DFT results

DFT (PBEsol) run on orthorhombic Ce2Si7 [Cmmm], (110)-oriented surface, 11.4 Å film finished: work function = 4.32 eV
DFT (PBEsol) run on cubic CoRuTaMg [F-43m], Ni-for-Co substitution (NiCo), 1 in 8 finished: density of states within about 0.4 eV of the Fermi energy = 0.405 states/eV per atom
DFT (PBEsol) run on Mg2Hf2Ti [I4/mmm] finished: elastic constant C33 = 100.2 GPa, elastic constant C44 = 56.21 GPa, Poisson's ratio (Voigt–Reuss–Hill average) = 0.251, polycrystalline longitudinal elastic wave velocity vl = 4.202 km s⁻¹, polycrystalline transverse sound velocity = 2.421 km s⁻¹, elastic-constant Debye temperature TD = 291.5 K
DFT-LDA run on trigonal ordered Ga0.875Al0.125Se [P3m1], neutral antisite Se on the Ga sublattice (SeGa) (site 6 of 7), 48-atom cell (remark: doubtful: the moment doesn't fit the electron count, so bands are partly filled on this k-mesh) finished: net magnetic moment of the simulation cell (spin only) = 0.854 μ_B, maximum site-projected spin moment = 0.362 μ_B
DFT (r2SCAN) run on tetragonal AgVZr [P4/nmm], (101)-oriented surface, 11.8 Å film finished: γ_surf = 1.77 J/m2
r2SCAN+rVV10 run on monoclinic Ti2Hf3S5Se5 [Cm] finished: heat of formation = -1.59 eV per atom
DFT (PBEsol) run on monoclinic Ga2Sr5 [C2/c], (001)-oriented surface, 12.1 Å film finished: calculated band gap = 0.00 eV
optB88-vdW run on cubic Sc3SiC [Pm-3m], neutral C vacancy (VC), 35-atom cell, from the pure elements (remark: doubtful: it includes the strain energy of another functional's geometry) finished: E_form = 2.72 eV